Simulation summary

Formula & Symmetry & Functional & Result & observed \\
\hline
PtSb2Te5 & R-3m & r²SCAN+rVV10 & mass per unit volume 7.41 g cm⁻³; decomposition energy ΔE$_{d}$ (compound minus competing phases) 30 meV atom⁻¹; cohesive energy (E$_{coh}$) 3.24 eV/atom; N(E$_{F}$) 0.09 per eV per atom & - \\
Ca$_{2}$TlIn & Fm$\bar{3}$m, cubic & DFT (r2SCAN) & mass per unit volume 5.80 g cm⁻³; decomposition energy ΔE$_{d}$ (compound minus competing phases) 6 meV atom⁻¹; cohesive energy (E$_{coh}$) 2.71 eV/atom; N(E$_{F}$) 0.43 per eV per atom & - \\
InBi3 & P-3m1 & r²SCAN+rVV10 & mass per unit volume 9.04 g cm⁻³; decomposition energy ΔE$_{d}$ (compound minus competing phases) 32 meV atom⁻¹; cohesive energy (E$_{coh}$) 2.56 eV/atom; N(E$_{F}$) 0.14 per eV per atom & - \\
ScBeB$_{2}$ & P$\bar{3}$m1, trigonal & DFT (r2SCAN) & mass per unit volume 3.03 g cm⁻³; decomposition energy ΔE$_{d}$ (compound minus competing phases) 382 meV atom⁻¹; cohesive energy (E$_{coh}$) 5.35 eV/atom; N(E$_{F}$) 0.31 per eV per atom & - \\
Fe$_{5}$Ir$_{3}$ & Cmmm, orthorhombic & DFT (r2SCAN) & mass per unit volume 13.46 g cm⁻³; decomposition energy ΔE$_{d}$ (compound minus competing phases) 11 meV atom⁻¹; cohesive energy (E$_{coh}$) 5.76 eV/atom; N(E$_{F}$) 0.30 per eV per atom & - \\
orthorhombic Sb$_{2}$Se$_{3}$ & Pnma, orthorhombic & rev-vdW-DF2 & mass per unit volume 5.78 g cm⁻³; decomposition energy ΔE$_{d}$ (compound minus competing phases) -37 meV atom⁻¹ & density = 5.81 g/cm³ (300 K) \\
Fe7Ni5 & Cmmm & DFT (r2SCAN) & mass per unit volume 8.29 g cm⁻³; decomposition energy ΔE$_{d}$ (compound minus competing phases) 55 meV atom⁻¹; cohesive energy (E$_{coh}$) 4.70 eV/atom; N(E$_{F}$) 0.69 per eV per atom & - \\
CuO & C2/c, monoclinic & r²SCAN+U & mass per unit volume 6.60 g cm⁻³; decomposition energy ΔE$_{d}$ (compound minus competing phases) 39 meV atom⁻¹ & CuO (monoclinic, C2/c): density = 6.45 g/cm³ (293 K) \\